DFT results

Q: What does r²SCAN give for ZrWMo4N6 (space group P3m1)?
A: The a is 2.885 Å, the c-axis lattice parameter is 17.25 Å, the D_calc is 9.918 g/cm3, the nearest-neighbor distance averaged over all atoms is 2.176 Å, the shortest N–neighbor distance in the first coordination shell is 2.154 Å and the maximum distance from N to its first-shell neighbors is 2.299 Å.